Simulation summary

GdNaSe2 (R-3m)
functional: PBEsol
volume per atom: 25.4 Å^3/atom